* In6As5Sb (space group C2), neutral In-on-As antisite (site 4 of 5), 36-atom cell, from the pure elements: r2SCAN+rVV10 defect formation energy 2.1 eV
* orthorhombic CsAsS3 (space group Immm, orthorhombic): DFT (PBEsol) (remark: doubtful) hole effective mass mh* harmonically averaged over directions 1.020 m₀
* tetragonal MnFe7(100) surface (space group I4/mmm, tetragonal), 7.9 Å film: DFT (PBEsol) net magnetization 2.1 Bohr magnetons per atom
* C15 NbCr2, substitutional Sb on the Cr site, 1 in 16: BLYP N(E) within ~0.4 eV of EF 1.084 states/eV per atom
* tetragonal CdSnBi2(110) surface (space group I-42d, tetragonal), 9.5 Å film: mBEEF (remark: doubtful: the gap is so narrow that the bands may be crossed or inverted) computed bandgap energy 0.1 eV
* Rh3Cu (space group R-3m), (11-20) surface, 13.3 Å film: DFT (r2SCAN) mean nearest-neighbour distance 2.578 Å, extent of the slab's atomic coordinates along the surface normal 11.84 Å, min. internuclear distance 2.500 Å
* orthorhombic CuFe2S3(010) surface (space group Pnma, orthorhombic), 14.4 Å film: DFT (r2SCAN) γ_surf 0.7 J m⁻²
* CaAgZnSi2 (space group I-4m2): hybrid DFT (HSE06) N(E) within ~0.4 eV of EF 0.160 states/eV per atom
* orthorhombic AuAsTe (space group Pca21, orthorhombic): r2SCAN+D3(BJ) lattice constant a 6.046 Å, unit cell dimension b 8.236 Å, unit-cell parameter c 6.198 Å
* rhombohedral Ba2PbB6O12 (space group R-3, rhombohedral), neutral Pb interstitial, 42-atom cell: hybrid DFT (HSE06) computed largest energy gap near the Fermi level 1.477 eV, computed energy gap between occupied and unoccupied states 1.477 eV
* Zn5HgTe6 (space group P31m): DFT (r2SCAN) hole effective mass mh* harmonically averaged over directions 0.236 m₀, excess enthalpy over a mechanical mixture of P63mc ZnTe and P63mc HgTe 3.741 meV/atom
* orthorhombic LiLaGe2(001) surface (space group Pnma, orthorhombic), 5.4 Å film: r2SCAN+SOC computed lowest direct bandgap 0.263 eV
* Ag4In4TeSe7 (space group P1): MS0 (remark: doubtful: it includes the strain energy of another functional's geometry) excess enthalpy over a mechanical mixture of P21 AgInTe2 and P21 AgInSe2 -0.847 meV/atom
* tetragonal Ta3W4Mo(110) surface (space group P4/mmm, tetragonal), 4.5 Å film: r2SCAN+SOC work function Φ 4.7 eV
* monoclinic Zr2Ta2MoC5 (space group Cm, monoclinic), substitutional P on the C site (next to 6 Ta), 1 in 15: DFT (r2SCAN) substitution energy 1.3 eV
* Ti3Pd5 (space group P4/mmm), Hf substituting for Pd (next to 9 Pd and 5 Ti), 1 in 20: hybrid DFT (HSE06) N(E) within ~0.4 eV of EF 0.529 states/eV per atom
* rhombohedral Zr2Nb5C3 (space group R-3m, rhombohedral): DFT (r2SCAN) lattice constant a 3.152 Å, unit-cell parameter c 53.65 Å
* ScTlGeCl6 (space group P312), (11-20) surface, 13.4 Å film: DFT (r2SCAN) ionization energy 6.9 eV
* monoclinic Zn2WO4(001) surface (space group C2/c, monoclinic), 8.7 Å film: hybrid DFT (HSE06) (remark: doubtful: the cells may differ in a second way, such as a distortion that only some of them made, so their differences needn't come from the stated change) ionization energy 5.6 eV
* A15 V3As, substitutional Ti on the vanadium site, 1 in 24: DFT (r2SCAN) substitution energy 0.2 eV
* orthorhombic La3Ru (space group Pnma, orthorhombic), substitutional Au on the Ru site, 1 in 8: hybrid DFT (HSE06) substitution energy -0.6 eV
* tetragonal Pt8Sn (space group I4/mmm, tetragonal): optPBE-vdW ΔHf -0.1 eV atom⁻¹
* trigonal In2Ga6Se7S (space group P3m1, trigonal), neutral vacancy on the Se sublattice (site 6 of 7), 48-atom cell: HSE06+D3(BJ) computed largest energy gap near the Fermi level 0.872 eV, computed energy gap between occupied and unoccupied states 0.872 eV
* tetragonal V2MoO6(001) surface (space group P42/mnm, tetragonal), 16.5 Å film: DFT (PBEsol) (remark: doubtful) γ_surf 1.4 J m⁻²
* tetragonal IrCo2Pt(100) surface (space group P4/nmm, tetragonal), 7.4 Å film: MS-PBEl work function Φ 5.0 eV
* monoclinic NbCrS5 (space group P21/m, monoclinic): SevenNet-l3i5 (machine-learned potential) (remark: doubtful: it includes the strain energy of another functional's geometry) ΔHf -0.7 eV atom⁻¹
* rhombohedral NaMnCl3 (sodium manganese trichloride) (space group R-3, rhombohedral): DD-RSH-CAM net magnetization 1.0 Bohr magnetons per atom
* In2GeTe (space group I-42d), (110) surface, 9.0 Å film: hybrid DFT (HSE06) electron affinity (EA) 3.6 eV
* monoclinic Ba5Bi2O2(001) surface (space group C2/m, monoclinic), 15.5 Å film: HSE12 computed lowest direct bandgap 1.520 eV
* orthorhombic Zn3CdSSe2Te (space group Ima2, orthorhombic): MACE-MPA-0 (machine-learned potential) cell volume per atom 26 A^3/atom
* hexagonal Ba5Ga2Al3Sn (space group P-6m2, hexagonal), neutral Ga antisite on the Sn site, 44-atom cell: r2SCAN+SOC (remark: doubtful) N(E) within ~0.4 eV of EF 0.440 states/eV per atom
* monoclinic Hf2Nb3C2N3(100) surface (space group C2/m, monoclinic), 4.6 Å film: r2SCAN+SOC (remark: doubtful: it includes the strain energy of another functional's geometry) γ_surf 3.8 J m⁻²